{"compound": "BiHf7", "space_group": "#139", "method": "r2SCAN meta-GGA", "resistivity–mean free path product along the worst axis [×10⁻¹⁶ Ω m²]": 21.7}
{"compound": "LaIrPdGa2", "space_group": "P4/nmm", "method": "r2SCAN meta-GGA", "resistivity–mean free path product along the worst axis [×10⁻¹⁶ Ω m²]": 37.6}
{"compound": "In2AuAg5", "space_group": "#55", "method": "r2SCAN meta-GGA", "resistivity–mean free path product along the worst axis [×10⁻¹⁶ Ω m²]": 11.6}
{"compound": "Ag2Pd2Sr3Ge4", "space_group": "#71", "method": "r2SCAN meta-GGA", "resistivity–mean free path product along the worst axis [×10⁻¹⁶ Ω m²]": 54.1}
{"compound": "Rh2RuFe", "space_group": "#139", "method": "r2SCAN meta-GGA", "resistivity–mean free path product along the worst axis [×10⁻¹⁶ Ω m²]": 11.6}
{"compound": "LaY5Te6", "space_group": "C2/m", "method": "r²SCAN+rVV10", "resistivity–mean free path product along the worst axis [×10⁻¹⁶ Ω m²]": 16.9}
{"compound": "ZnMo5Nb6", "space_group": "#71", "method": "r2SCAN meta-GGA", "resistivity–mean free path product along the worst axis [×10⁻¹⁶ Ω m²]": 13.8}
{"compound": "Ca8Ag2Bi", "space_group": "C2/m", "method": "r2SCAN meta-GGA", "resistivity–mean free path product along the worst axis [×10⁻¹⁶ Ω m²]": 38.0}
{"compound": "IrCu2Zn", "space_group": "P4/mmm", "method": "r2SCAN meta-GGA", "resistivity–mean free path product along the worst axis [×10⁻¹⁶ Ω m²]": 9.18}
{"compound": "MgAu2ZnGa", "space_group": "P3m1", "method": "r2SCAN meta-GGA", "resistivity–mean free path product along the worst axis [×10⁻¹⁶ Ω m²]": 14.6}
{"compound": "Al3Ti5", "space_group": "#65", "method": "r2SCAN meta-GGA", "resistivity–mean free path product along the worst axis [×10⁻¹⁶ Ω m²]": 25.9}
{"compound": "AlRh5Fe2", "space_group": "#55", "method": "r2SCAN meta-GGA", "resistivity–mean free path product along the worst axis [×10⁻¹⁶ Ω m²]": 21.0, "transport spin polarization [%]": 27}